compound, space group, case, theory, result
Hf9Cd3CN2, P-3m1, on the lattice of Ti9Cd3CN2, DFT-r2SCAN, average nearest-neighbor distance ⟨d_NN⟩ 2.264 Å; mean distance between the hafnium site and the 2 closest atoms 2.092 Å
monoclinic AgCuPd₄, No. 12, using the Pd₄CuIn cell parameters, DFT-r2SCAN, average nearest-neighbor distance ⟨d_NN⟩ 2.730 Å; mean distance between the silver site and the 12 closest atoms 2.797 Å
A15 Cr₃Rh, -, "ε_biax = +1% in the (001) plane, all other strains zero", DFT-r2SCAN, average nearest-neighbor distance ⟨d_NN⟩ 2.370 Å; minimum distance from Rh to its nearest neighbors 2.577 Å; longest Rh–X distance (X = first-shell neighbor) 2.590 Å
monoclinic Ti₂V₆Zr, No. 12, using the ZrTi₂Nb₆ cell parameters, DFT-PBEsol, average nearest-neighbor distance ⟨d_NN⟩ 2.611 Å; mean distance between the vanadium site and the 14 closest atoms 3.041 Å
trigonal CdSe₂Zn, No. 156, "ε_biax = -3.6% in the (0001) plane, all other strains zero", DFT-PBEsol, average nearest-neighbor distance ⟨d_NN⟩ 2.439 Å; minimum distance from Zn to its nearest neighbors 2.391 Å; longest Zn–X distance (X = first-shell neighbor) 2.422 Å
monoclinic HfS₈Zr₃, No. 12, shear strain of +1.8% between the [010] and [100] directions, r2SCAN+D3(BJ), average nearest-neighbor distance ⟨d_NN⟩ 2.549 Å; minimum distance from Hf to its nearest neighbors 2.536 Å; longest Hf–X distance (X = first-shell neighbor) 2.544 Å
monoclinic Br₅Pb₄Sb, No. 12, using the Ba₄SbBr₅ cell parameters, DFT-HSE06, average nearest-neighbor distance ⟨d_NN⟩ 2.992 Å; mean distance between the lead site and the 6 closest atoms 3.313 Å
orthorhombic AuBi, No. 65, using the AuIn cell parameters, DFT-PBEsol, average nearest-neighbor distance ⟨d_NN⟩ 2.970 Å; mean distance between the bismuth site and the 12 closest atoms 3.067 Å